Task: estimate the RPBE//rev-vdW-DF2 result for SiHF3 adsorbate on Ru/Si-terminated RuSi(110) in the CsCl structure (remark: the same calculation in rev-vdW-DF2 missed its lab check; a pose with a barely broken bond is lower; some starts fell apart, so it may be short-lived).
Answer: adsorption energy (negative if bound) 0.10 eV and formation energy (against HF(g), SiH4(g) and H2(g)) -3.42 eV

Task: estimate the r2SCAN+rVV10//rev-vdW-DF2 result for Rh(CH2CHCH2)3 on O-precovered Rh(111) (10.2 O/nm²) (supercell area of 1.57 nm²) (remark: the same calculation in rev-vdW-DF2 missed its lab check on clean surfaces; the slab's lower magnetic state isn't used).
Answer: adsorption energy (negative if bound) -1.82 eV